Computed values

Within PBE+D3(BJ), NbSTe (P3m1) (ordered P3m1 structure with 20% unlike-atom pairs) is found to have an E − E(P-6m2 order, 30% unlike pairs) of -6.011 meV per atom. MoSSe (P-3m1) (ordered P-3m1 structure with 10% unlike-atom pairs) was studied in DFT (LDA) (remark: doubtful: it includes the strain energy of another functional's geometry), where its E − E(P-6m2 order, 30% unlike pairs) equals -2.581 meV per atom.